Computed values

Calculations on a neutral Pd-on-La antisite (6-fold site) in LaPd4B in P6/mmm (36-atom cell, from the pure elements) with PBEsol yield a formation energy of 4.36 eV. Calculations on the neutral Se vacancy (site 2 of 2) in triclinic ordered GeS$_{0.125}$Se$_{0.25}$Te$_{0.625}$ in P1 (48-atom supercell, elemental reference states) with PBEsol yield a formation energy of 2.40 eV. Calculations on a neutral Nb-on-Fe antisite in NbFe2Pd in P4/mmm (32-atom cell, from the pure elements) with PBEsol yield a formation energy of 0.88 eV. Calculations on a neutral He interstitial in La2MoO6 in P21/c (36-atom cell, from the pure elements) with PBEsol yield a formation energy of 0.32 eV.